crystal, symmetry, case, theory, remark, result
Dy4Sn3O12 (dysprosium tin oxide), "P-1, No. 2", -, DFT (r2SCAN), -, theoretical density 8.01 g/cm3; energy above the lowest-energy combination of other phases 41 meV per atom
BiIn2O2F5, Pnma, (010) surface, r²SCAN+rVV10, -, specific surface energy 0.74 J m-2
HfNbC2, P4/nmm, (110) surface, DFT (r2SCAN), "on (110), O next to Hf, H to C", r2SCAN final-state (FS) energy of H2O split into neighbouring adsorbates -1.12 eV
GaTaF6 (gallium tantalum fluoride), "P2/c, No. 13", -, hybrid DFT (HSE06), -, calculated band gap 5.00 eV